Calculated properties

- CdMg$_{3}$Se$_{4}$ [No. 38]: HSE06@PBE theoretical E$_{g}$^dir 2.787 eV
- PtPd$_{2}$ [No. 139], +1% [100] uniaxial strain: PBE cell length c 11.78 Å, mass density 14.65 g/cm³, nearest-neighbor distance averaged over all atoms 2.788 Å, shortest Pt nearest-neighbour distance 2.788 Å, longest Pt bond length in the first coordination shell 2.816 Å, ⟨ε$_{⊥}$⟩ -0.374 %